First-principles data

Calculations on rhombohedral InAlO3 (R3m) (same cell size and shape as GaAlO3) with GW (G0W0 from PBE) yield a theoretical band gap of 1.79 eV.

Calculations on rhombohedral ordered In0.25Ga0.5Al0.25As (R3m) (uniaxial [0001] strain of -3%, laterally clamped) with LAK yield a theoretical band gap of 1.07 eV.

Calculations on cubic Ga4As (P-43m) with rSCAN yield a theoretical band gap of 0.00 eV.

Calculations on orthorhombic TaSi4CGe4 (Imm2) with GFN1-xTB (tight binding) yield a theoretical band gap of 0.00 eV.

With HSE06@PBE, we obtain for tetragonal ordered Al0.625Ga0.375N (P-4) (-3.6% (100) biaxial strain, out-of-plane dimension fixed) a theoretical band gap of 4.57 eV.

Calculations on rhombohedral MgS2 (R-3m) (C2/m symmetry prior to optimization) with GW (G0W0 from LDA) yield a theoretical band gap of 2.21 eV.

With GGA-PBEsol, we obtain for a two-dimensional structure of GeSSe (under an in-plane biaxial strain of -0.8%) a theoretical band gap of 0.00 eV.

With GGA-PBEsol, we obtain for orthorhombic Al3PAs2 (Imm2) a theoretical band gap of 1.32 eV.